Calculated properties

r2SCAN+rVV10 gives a surface O atom (bonded to Si, and to Hf of the adsorbate; 0.4 Å below the adsorbate-free surface's top heavy atom) beside the adsorbed product of the step O-Hf(NEtMe)3* + glycol → O-Hf(NEtMe)2(OCH2CH2OH)* + HNEtMe (earlier: Hf(NEtMe)4 binds at O-H and loses NEtMe as HNEtMe) on α-cristobalite SiO2(101) with 4.9 single silanols per nm² (coverage 0.61 per nm²) (remark: the product may have lower forms) an internuclear distance of the oxygen-silicon bond of 1.59 Å and a bond length between surface O and adsorbate Hf of 2.00 Å.